Within r²SCAN+rVV10 on rev-vdW-DF2 geometries, an ordered monolayer of the aminosilane C10H17NSi (O-H* + R-SiMe2(NMe2) → O-SiMe2R* + HNMe2, R = phenyl) on hydroxylated α-Al2O3(0001), with 15.3 bridging OH per nm² (remark: this kind of calculation missed its lab check; at one density or more, includes a rearrangement of the surface) is found to have a grafting density σ with minimum energy per molecule (σ = 2.04, 2.56 or 3.41) of 2.04 molecules/nm². Within LDA, P21/c ZrO₂ with 6.25% of the cations replaced by La, charge-balanced by O vacancies at 1.56% site concentration (zero external stress, random alloy modelled by one Zr₃₀La₂O₆₃ SQS) (remark: not checked against measurements) is found to have a shortest pseudocubic lattice parameter of 5.106 Å, a median of the three pseudocubic lattice parameters of 5.220 Å and a longest edge of the pseudocubic cell of 5.246 Å. Within harmonic transition-state theory on r²SCAN+rVV10//rev-vdW-DF2, the reaction O2* → 2 O* on Si-terminated tetragonal MoSi2(112) precovered with 12.1 O per nm² (1.24 nm² cell) (remark: the same calculation in rev-vdW-DF2 missed its lab check on clean surfaces' barriers; the surface itself rearranges; the layer rearranges into a higher form than its reference, and a lower one may exist; the layer has a lower arrangement that the search missed; may include a further rebuilding of the surface; the path may rise further; only an estimate, as no saddle converged) is found to have a log10 of the reverse reaction rate per site in s⁻¹ at unit coverages and 300 °C of -27.6. Within LC-ωPBE-D3(BJ)/SMD//B3LYP-D4 with no outer waters, the aqueous conversion of [Sn(C2H3N3)(OH)(H2O)2]⁺ (distorted seesaw, singlet, ligand bound by 1 ring N, protonated at ring N) to [Sn(C2H3N3)(OH)(H2O)]⁺ (trigonal pyramidal, singlet, ligand bound by 1 ring N, protonated at ring N) (balanced by liquid water; ligand, in any protonation state: 1,2,4-triazole) (remark: not checked against measurements) is found to have a standard free energy change ΔG° at 25 °C of -10.5 kJ mol⁻¹. a single Ru adatom on clean NiAl(110) was studied in r²SCAN+rVV10 (remark: this method missed its lab check on metal adatoms), where its adatom binding energy relative to the free atom (negative = bound) equals -4.544 eV. the gas-phase dissociative electron attachment e⁻ + Sb(OMe)2 → Sb(OMe)⁻ + OCH3 was studied in PBE0-D3(BJ)//ωB97X-D3(BJ) (remark: not checked against measurements), where its minimum energy thermochemically required for the reaction at 0 K equals 1.56 eV. Within PBE0-D3(BJ)/SMD//B3LYP-D4, the aqueous oxidation of the Ge-Ge bond of GeH2(GeH3)-GeH3 (a cluster model of germanium) by H2O2 with HF (concerted oxidation pathway, 3 extra explicit waters, 1 mol L⁻¹ pre-associated etchant) (remark: this method missed its lab check; B3LYP-D4 and ωB97M-V disagree, so the saddle may be misplaced; ωB97M-V's barriers for Ge and SiGe are far above those from measured etch rates) is found to have an effective activation Gibbs energy at 25 °C (maximum rise above the lowest preceding minimum, reactants included) of 146.3 kJ mol⁻¹ and a log10 of the reaction rate per bond in 1/s from the Eyring equation at 25 °C with the preassociated etchant complex at 1 M of -12.8. CH₂NH₂(ads) → CHNH₂(ads) + H(ads) on Al-terminated Al₃Ti(110) was studied in RPBE//rev-vdW-DF2 (remark: not checked against measurements), where its reaction energy with each species adsorbed separately equals 1.03 eV.